{"compound": "Ni2InF8", "space_group": "C2/m", "system": "on the lattice of Pd2InF8", "method": "LDA", "net magnetic moment μ [μB per atom]": 0.26}
{"compound": "BaSnS3", "space_group": "R-3c", "method": "LDA", "formation energy per atom [eV per atom]": -1.18}